Simulation summary

Crystal	Symmetry	System	Functional	Remark	Result
PdCu3	R-3m	-1% biaxial strain in the (111) plane	rVV10	-	electronic density of states near the Fermi level (within about 0.4 eV) 0.355 states/eV per atom
PdNiSi4	R-3m	neutral palladium on the nickel site (Pd_Ni), 24-site supercell	SCAN	-	electronic density of states near the Fermi level (within about 0.4 eV) 0.288 states/eV per atom
CoPtNiAl3	C2/m	substitutional palladium on the platinum site (Pd_Pt), substitution level 1/4	GGA-PBE	-	electronic density of states near the Fermi level (within about 0.4 eV) 0.520 states/eV per atom; spin polarisation near the Fermi level -10.52 %; maximum local spin moment 0.583 μ_B
A15 Zr3Sn	Pm-3n	neutral missing tin atom (v_Sn), 32-site supercell	GGA-PBEsol	-	electronic density of states near the Fermi level (within about 0.4 eV) 1.269 states/eV per atom
Al2Ir	P4/mmm	neutral missing iridium atom (v_Ir), 24-site supercell	PW91	-	electronic density of states near the Fermi level (within about 0.4 eV) 0.361 states/eV per atom
ZrTiSe2Te2	P2/m	neutral zirconium on the titanium site (Zr_Ti), -0.8% biaxial strain in the (001) plane of the ordered structure, 24-atom supercell	PBE+D3(BJ)	-	electronic density of states near the Fermi level (within about 0.4 eV) 0.337 states/eV per atom
SnSiGe2	R3m	neutral missing silicon atom (v_Si), 28-site supercell	GGA-PBEsol	-	electronic density of states near the Fermi level (within about 0.4 eV) 0.216 states/eV per atom
CaF2-type cobalt disilicide	-	neutral missing cobalt atom (v_Co), 24-site supercell	GGA-PBEsol	-	electronic density of states near the Fermi level (within about 0.4 eV) 0.355 states/eV per atom
Hf3Sb	P63/mmc	Ga substituting for Sb, 1 in 6	DFT-LDA	-	electronic density of states near the Fermi level (within about 0.4 eV) 0.945 states/eV per atom
ZrMo3Se3Te5	Pm	-	PBE+D3(BJ)	-	electronic density of states near the Fermi level (within about 0.4 eV) 0.466 states/eV per atom
SrCa3Mg8	P3m1	neutral Ca vacancy (next to 4 Ca and 12 Mg), 36-atom cell	GGA-PBEsol	-	electronic density of states near the Fermi level (within about 0.4 eV) 0.698 states/eV per atom
Pt2Si	I4/mmm	-	GGA-PBE	-	electronic density of states near the Fermi level (within about 0.4 eV) 0.269 states/eV per atom
AlBP2	C2/m	substitutional germanium on the phosphorus site (Ge_P) (next to 1 B), with 12.5% germanium	revPBE+D3(BJ)	-	electronic density of states near the Fermi level (within about 0.4 eV) 0.079 states/eV per atom
rocksalt zirconium(III) nitride	-	-	WC	-	electronic density of states near the Fermi level (within about 0.4 eV) 0.316 states/eV per atom
NbMo3Co8	P-4m2	-	r²SCAN	-	electronic density of states near the Fermi level (within about 0.4 eV) 1.050 states/eV per atom; spin polarisation near the Fermi level -23.76 %; maximum local spin moment 1.884 μ_B
Ru2Co5Ge2Si2	P3m1	substitutional aluminum on the cobalt site (Al_Co) (next to 3 Co, 4 Ge, 3 Ru and 1 Si), with 20% aluminum	LDA (VWN)	-	electronic density of states near the Fermi level (within about 0.4 eV) 0.889 states/eV per atom; spin polarisation near the Fermi level -22.18 %; net magnetic moment of the simulation cell (spin only) 1.955 μ_B; maximum local spin moment 0.963 μ_B
TiCoSi	P31m	neutral missing silicon atom (v_Si) (next to 6 Co and 3 Ti), 27-site supercell	GGA-PBEsol	-	electronic density of states near the Fermi level (within about 0.4 eV) 0.792 states/eV per atom
SrCuSb	P63/mmc	substitutional germanium on the antimony site (Ge_Sb), substitution level 1/8	RPBE	-	electronic density of states near the Fermi level (within about 0.4 eV) 0.141 states/eV per atom
Pd	Fm-3m	-	WC	doubtful	electronic density of states near the Fermi level (within about 0.4 eV) 1.676 states/eV per atom
NbWS2Se2	P-6m2	-	DFT-LDA	doubtful	electronic density of states near the Fermi level (within about 0.4 eV) 0.411 states/eV per atom
BaReO3	R-3m	(111) biaxial strain ε∥ = +1.5%, ordered-cell indexing	GGA-PBE	-	electronic density of states near the Fermi level (within about 0.4 eV) 0.586 states/eV per atom
W2MoN3	Pmn21	substitutional oxygen on the nitrogen site (O_N) (next to 3 Mo and 3 W), with 16.7% oxygen	PW91	-	electronic density of states near the Fermi level (within about 0.4 eV) 0.366 states/eV per atom
Re2AlB2	Cmmm	neutral interstitial carbon atom (C_i), 25-site supercell	SCAN	-	electronic density of states near the Fermi level (within about 0.4 eV) 0.319 states/eV per atom
NiCuAl	P3m1	neutral Cu-on-Ni antisite, 27-atom cell	GGA-PBEsol	-	electronic density of states near the Fermi level (within about 0.4 eV) 0.542 states/eV per atom